DFT results

L10 MnPd | DFT-r2SCAN | mass per unit volume 9.09 g/cm^3 | energy relative to competing phases -79 meV per atom | cohesive energy E_c 4.21 eV/atom | D(E_F) 0.12 per eV per atom